* PbTaNbO6 (P-31c): DFT (r2SCAN) electron mass (in the ab plane) 1.4 m_e, electron mass (along c) 1.0 m_e
* BrF$_8$H$_2$Sr (P$\bar{1}$): DFT (r2SCAN) electron mass (along [101]) 14 m_e
* BaPSe$_4$Tl (P2$_1$/m): r2SCAN+rVV10 electron mass (at 3° from [10−1]) 0.48 m_e, electron mass (along b) 0.50 m_e, electron mass (at 14° from [101]) 0.98 m_e
* ordered TeBr$_{0.5}$Cl$_{0.5}$ (C2/m): r2SCAN+rVV10 electron mass (along b) 0.16 m_e, electron mass (along a) 0.37 m_e, electron mass (normal to the ab plane) 9.7 m_e
* CaP$_2$Sn$_2$ (P6$_3$/mmc): r2SCAN+rVV10 electron mass (in the ab plane) 0.28 m_e, electron mass (along c) 0.46 m_e
* K3Sr2NpO6 (C2/m): DFT (r2SCAN) electron mass (along a) 7.5 m_e, electron mass (along b) 17 m_e
* BeO$_3$Zn$_2$ (Imm2): DFT (r2SCAN) electron mass (along b) 0.32 m_e, electron mass (along c) 0.32 m_e, electron mass (along a) 0.33 m_e
* Cl$_6$MgNaV (P$\bar{3}$1c): r2SCAN+U electron mass (in the ab plane) 5.3 m_e, electron mass (along c) 8.7 m_e
* Ag$_2$O$_4$Pu (P2/m): DFT (r2SCAN) electron mass (along b) 4.0 m_e, electron mass (at 5° from a) 6.6 m_e, electron mass (at 5° from the normal to the ab plane) 35 m_e
* K$_3$Nb$_2$O$_8$Sc (P$\bar{3}$m1): DFT (r2SCAN) electron mass (in the ab plane) 0.99 m_e, electron mass (along c) 2.4 m_e
* Al$_4$Ni$_{13}$O$_{28}$Sb$_2$Si$_2$ (C2/m): r2SCAN+U electron mass (at 2° from a) 1.7 m_e, electron mass (at 2° from the normal to the ab plane) 4.6 m_e, electron mass (along b) 6.8 m_e
* CrCs$_2$Cu$_2$S$_4$ (P4$_2$/mcm): DFT (r2SCAN) electron mass (in the ab plane) 1.4 m_e, electron mass (along c) 0.50 m_e
* Cl$_5$Cs$_6$I (C2/m): r2SCAN+rVV10 electron mass (at 3° from the normal to the ab plane) 0.42 m_e, electron mass (across that direction) 0.41 m_e
* Rb$_2$ScTe$_4$Y (P2/m): r2SCAN+rVV10 electron mass (along b) 0.50 m_e, electron mass (at 7° from a) 0.72 m_e, electron mass (at 7° from the normal to the ab plane) 1.1 m_e
* EuLa$_2$S$_4$ (I$\bar{4}$2d): DFT (r2SCAN) electron mass (in the ab plane) 0.48 m_e, electron mass (along c) 1.0 m_e
* Ba$_2$Cl$_8$CrK (P$\bar{1}$): r2SCAN+U+rVV10 electron mass (at 17° from [1−11]) 34 m_e
* AlAgNa₂As₂ (Ibam): DFT (r2SCAN) electron mass (along c) 0.10 m_e, electron mass (along b) 0.14 m_e, electron mass (along a) 0.19 m_e
* LaSe$_6$Tb$_2$Tl$_3$ (C2/m): r2SCAN+rVV10 electron mass (along a) 0.57 m_e, electron mass (along b) 0.85 m_e, electron mass (normal to the ab plane) 2.9 m_e
* Ruddlesden-Popper Fe$_2$O$_6$Sr$_3$: r2SCAN+U electron mass (in the ab plane) 1.2 m_e, electron mass (along c) 1.5 m_e
* As$_4$Ba$_8$Br$_3$Cl (R$\bar{3}$m): r2SCAN+rVV10 electron mass (in the ab plane) 0.48 m_e, electron mass (along c) 0.45 m_e
* Cl$_6$Rb$_2$W (C2/m): r2SCAN+U+rVV10 electron mass (along b) 3.1 m_e, electron mass (at 2° from c) 4.7 m_e, electron mass (at 2° from the normal to the bc plane) 49 m_e
* La2CuScSe5 (Cmc21): DFT (r2SCAN) electron mass (along a) 0.78 m_e, electron mass (along c) 1.1 m_e, electron mass (along b) 9.5 m_e
* CdCl$_4$Tl$_2$ (Pbam): r2SCAN+rVV10 electron mass (along c) 0.29 m_e, electron mass (along a) 1.4 m_e, electron mass (along b) 2.2 m_e
* KInSe (Cmcm): r2SCAN+rVV10 electron mass (along c) 0.045 m_e, electron mass (along a) 1.1 m_e, electron mass (along b) 1.5 m_e
* CsMnO$_8$Se$_2$ (C2/m): DFT (r2SCAN) electron mass (along b) 0.89 m_e
* AcK$_2$S$_4$U (P2/m): r2SCAN+rVV10 electron mass (along b) 0.35 m_e, electron mass (at 7° from the normal to the bc plane) 0.51 m_e, electron mass (at 7° from c) 0.77 m_e
* As$_2$Li$_2$O$_8$Th (P2$_1$/c): DFT (r2SCAN) electron mass (at 7° from c) 0.56 m_e, electron mass (at 7° from the normal to the bc plane) 0.62 m_e, electron mass (along b) 0.64 m_e
* tetragonal perovskite CrF$_3$K: r2SCAN+U electron mass (in the ab plane) 11 m_e, electron mass (along c) 1.3 m_e
* C$_{14}$H$_9$N$_3$O$_3$ (P2$_1$): r2SCAN+rVV10 electron mass (along a) 5.8 m_e, electron mass (along b) 8.9 m_e
* C$_{17}$H$_{17}$N$_3$O$_2$ (Pc): r2SCAN+rVV10 electron mass (along c) 1.6 m_e, electron mass (along b) 12 m_e
* C10H10BaO8S2 (C2/c): r2SCAN+rVV10 electron mass (along b) 1.3 m_e, electron mass (at 2° from c) 48 m_e
* AgCrF$_6$Sr (P2$_1$/c): r2SCAN+U electron mass (at 16° from [101]) 0.95 m_e, electron mass (along b) 1.0 m_e, electron mass (at 14° from [10−1]) 1.1 m_e